Simulation summary

Crystal & Symmetry & Functional & Remark & Highest Γ-point phonon frequency [cm⁻¹] \\
\hline
Pt$_{2}$LiB & #164 & GGA-PBEsol & without LO-TO splitting & 473 \\